DFT results

r2SCAN run on Cu2 Ga2 Sc1 Y1 (No. 164) finished: V_zz at the Cu nucleus = 4.25 ×10²¹ V/m², η_Q(Cu) = 0.00, size of the Cu NMR quadrupolar coupling C_Q = 22.6 MHz, highest Cu NQR frequency = 11.3 MHz, V_zz at the Ga nucleus = 9.27 ×10²¹ V/m², η_Q(Ga) = 0.00
r²SCAN+U run on manganese(II) tungstate (No. 15) (remark: Some of its fitted couplings may be false, so none of these values can be relied on) finished: mean combined spin moment of each Mn atom and the polarization it induces = 5 μB
r²SCAN+U run on Ag3 Ni1 O8 P2 (No. 12) finished: number of 2p electrons per oxygen atom in filled states = 5.1, occupied O 2p band center relative to the Fermi level = -3.85 eV
r²SCAN+U run on Mn1 O6 Sn1 Y2 (No. 146) finished: energy above the convex hull = 59 meV/atom, ρ_calc = 5.66 g/cc, spin-orbit-corrected formation energy per atom = -2.942 eV per atom
r2SCAN run on B1 Bi2 O5 (No. 36) (remark: metallic, and in good metals electrons carry most of the heat) finished: Pugh's ratio B/G = 1.86, longitudinal sound velocity = 4.18 km/s, transverse elastic wave velocity v_t = 2.34 km/s, average sound velocity = 2.60 km/s, characteristic Debye temperature Θ = 331 K, κ_min = 0.90 W m-1 K-1
r2SCAN run on Ru5 Sc6 Si1 (No. 65) finished: unscreened plasma energy of the conduction electrons = 4.46 eV, smallest principal Drude plasma energy ħω_p = 3.86 eV, energy of the lowest plasmon mode = 13.01 eV, total solar absorptance of an opaque surface = 43 %, visible transmittance T_vis at a film thickness of 10 nm = 31 %, width of the hyperbolic frequency range = 0.00 eV
r²SCAN+rVV10 run on Cs2 Ga1 Mn1 S4 (No. 70) finished: computed smallest direct gap = 0.31 eV
r2SCAN run on Ca1 Cu8 Sc3 (No. 156) finished: ħω_p = 3.72 eV, v_F,rms = 3.64 ×10⁵ m/s, ρ_0 × λ = 13.6 ×10⁻¹⁶ Ω m², ħω_p,min = 3.35 eV, maximum plasma energy ħω_p = 3.89 eV, electrical resistivity times electron mean free path (ρ·λ) for transport along the best axis = 12.7 ×10⁻¹⁶ Ω m²
r²SCAN+U run on O5 P1 W1 (No. 19) finished: m_e* = 1.30 m₀
r²SCAN+rVV10 run on Mo1 S4 Ta1 (No. 6) finished: m_e* = 1.00 m₀
r2SCAN run on Pt3 Si2 Sr1 (No. 194) finished: real dielectric function ε_1(633 nm) = -0.82, imaginary part of the dielectric constant at a wavelength of 633 nm = 8.5
HSE06 run on LuGaF6 (Fm-3m) finished: computed smallest direct gap = 8.88 eV, computed electronic band gap E_g with SOC included = 8.79 eV, computed lowest direct bandgap including spin-orbit interaction = 8.87 eV